When tantalum solute at the Σ5 (210)[001] coincidence-site-lattice symmetric tilt boundary in bcc molybdenum (area per solute atom of 0.89 nm²) is calculated with r²SCAN (remark: not checked against measurements), the free-surface segregation energy from a substitutional site in bulk Mo (negative if bound) (solute left where the cleavage finds it) is 0.04 eV.